First-principles data

Experimentally, Ti0.5Si0.5O2 (alloy) has a static permittivity of 23 (sol-gel film calcined at 600 C, 0.5 kHz to 13 MHz, approximate). We ran PBE on TiSiO4 (space group Cmmm) (-1% biaxial strain in the (001) plane) (remark: doubtful) and found that its static dielectric constant κ is 134.4. We ran HSE06@PBE on CaI₃K (space group P4/mbm) (cell parameters taken from KSrI₃) and found that its calculated energy band gap is 4.33 eV. We ran PBE on BiGeSbSe₄ (space group I-4m2) and found that its ΔE_f is -0.17 eV per atom. We ran r2SCAN on Al₃N₈Sc₂Y₃ (space group Cm) (remark: doubtful: it includes the strain energy of another functional's geometry) and found that its ΔE_f is -1.64 eV per atom. We ran WC on CuPTe₂ (space group R-3m) and found that its atomic volume is 21.4 Å^3/atom. When MnSe (space group R-3m) (at 6 GPa) is calculated with PET-OMat-S (machine-learned potential), the frequency of the highest optical mode at Γ in the computed cell is 200.3 cm⁻¹. When C₅HfTa₃W (space group Imm2) is calculated with SCAN (remark: doubtful: it includes the strain energy of another functional's geometry), the ΔE_f is -0.54 eV per atom. When Mo₃Nb₃Ti₂ (space group Pmm2) ((010)-plane biaxial strain: +2.4%) is calculated with PBE, the near-Fermi-level density of states (DOS, window half-width ≈ 0.2 eV) is 1.340 states/eV per atom, the elastic strain energy is 10.84 meV atom⁻¹ and the half-trace of the in-plane stress tensor (compression negative) is 3.710 GPa. We ran PBEsol on ordered Hf₀.₅Zr₀.₅Se₂ (space group P-4m2) (at 2 GPa) and found that its atomic volume is 22.6 Å^3/atom. When Ge₄Hf₄NiPt₃ (space group R3m) is calculated with SCAN, the atomic volume is 18.1 Å^3/atom. We ran r2SCAN on a two-dimensional (2D) nanosheet of GeSSe (uniaxial strain of -1.2% in the sheet plane, transverse to the shortest primitive vector) (remark: doubtful) and found that its VBM depth below vacuum is 5.88 eV. We ran PBEsol on Y2Ga3AlN6 (space group Cm) and found that its atomic volume is 13.0 Å^3/atom. We ran PET-OMat-S (machine-learned potential) on Mg₂Pb₃Se₅ (space group I4/mmm) and found that its atomic volume is 26.9 Å^3/atom. When TaTiN2 (space group P-6m2) is calculated with LDA, the magnetic moment per atom is 0.00 μB per atom. We ran PBE on Co₂IrMn₂Ta (space group Pmma) and found that its atomic volume is 13.2 Å^3/atom. We ran PBE on PbTi2SnSe6 (space group P4/mmm) and found that its atomic volume is 25.0 Å^3/atom.